Simulation summary

Task: estimate the scalar-relativistic r²SCAN result for an isolated pair of neutral Kr and Tl atoms (lowest electronic state found).
Answer: energy of the HOMO with the atoms 1.4 Å apart -2.64 eV, energy of the HOMO with the atoms 1.5 Å apart -2.62 eV, energy of the HOMO with the atoms 1.6 Å apart -2.59 eV, energy of the HOMO with the atoms 1.8 Å apart -2.53 eV, energy of the HOMO with the atoms 2 Å apart -2.52 eV and energy of the HOMO with the atoms 2.2 Å apart -2.54 eV